DFT results

When SiHF₃ (space group Cmc2₁) (at 6 gigapascals) is calculated with HSE06+D3 (remark: without LO-TO splitting), the maximum zone-center phonon frequency (no LO-TO splitting) is 2469 cm-1.
We ran DFT (r2SCAN) on SrHfPdAs₂ (space group I4̄m2) and found that its minimum optical phonon frequency ω_min at the Γ point (imaginary modes negative) is 61.17 cm-1.
When LaAlTa₂O₈ (space group P2/m) is calculated with r2SCAN+rVV10, the cell volume per atom is 12 Å³ per atom.
We ran DFT (r2SCAN) on LiTlCl₂ (space group Cmcm) and found that its CBM effective mass is 0.58 m0.